Crystal  Case  Method  Average O–Zr bond length (2 bonds of the defect O, 72-site supercell, single k-point) [Å]
monoclinic ZrO2  O_{i}, charge state -2, C1 symmetry  PBEsol at r2SCAN's lattice  2.117